Within r2SCAN+rVV10, TaSnS$_3$ in P$\bar{1}$, triclinic is found to have a bulk modulus of 40 GPa. PtCo$_3$ in Amm2, orthorhombic was studied in DFT (r2SCAN), where its shear modulus equals 78 GPa and its Young's modulus E equals 211 GPa. BaTh2N3F in Pnma was studied in r2SCAN+rVV10, where its bulk modulus equals 88 GPa. Within r2SCAN+rVV10, a GaInTe$_2$(10$\bar{1}$4) slab in R3m, rhombohedral is found to have a surface energy γ of 0.2 J m-2. Within r2SCAN+rVV10, CsPa3O2N4 in P-3m1 is found to have a ρ of 9.63 g/cm^3, an energy above the convex hull of competing phases of 15 meV per atom and an E$_{coh}$ per atom of 7.00 eV per atom. Within HSE06+D3, HgCdGeS4 in Pc is found to have a net magnetization of 0.0 Bohr magnetons per atom. Within DFT (r2SCAN), In$_2$ZnSiAs$_4$ in I$\bar{4}$, tetragonal is found to have a volume per atom of 25 Å3/atom. Within hybrid DFT (HSE06), YSiO3F in P-62c is found to have a calculated band gap of 7.2 eV.